* ZnInGaO4 (R3m), Rh on In's site, ordered model, neutral, 1e20 defects/cm³, averaged over directions: r2SCAN + T-matrix and Boltzmann transport (remark: this method missed its lab check; the real, disordered material conducts heat much less well; probably a little high, from the phonon mesh) reduction of the lattice thermal conductivity at 300 K 4.7 %, added thermal resistivity at 300 K 2.1 m K/kW
* β-silicon nitride, Se-on-N substitution, 2c (on the threefold axis) N site, charge -1, no free-carrier scattering, 1e20 defects/cm³, averaged over directions: r2SCAN + T-matrix and Boltzmann transport (remark: this method missed its lab check on dopants that give free carriers; the defect's scattering is probably a little low; may not be converged in the phonon mesh; this method makes the pure crystal's conductivity far too high; a defect's relative effect may be much too large) reduction of the lattice thermal conductivity at 300 K 64 %